DFT results

Q: What does r²SCAN give for a Zn atom (bonded to 4 O; 2.49 Å from the defect) at interstitial H (charge -1; as a hydroxyl; nearest metals Zn at 2.4 Å, Ga at 2.5 Å, Zn at 2.5 Å, Zn at 2.5 Å and Ga at 3.0 Å) in amorphous gallium zinc oxide with an atomic Ga:Zn ratio of 1:2 (remark: such values missed their lab check; a learned potential made the glass; metals trap two of the electrons, and in HSE06 such forms are almost never as stable as charge +1)?
A: The ⁶⁷Zn C_Q is 21.7 MHz and the EFG asymmetry parameter η is 0.53.